Calculated properties

Task: estimate the HSE result for Cs2Cd2OSe2 [C2/m].
Answer: calculated band gap 2.5 eV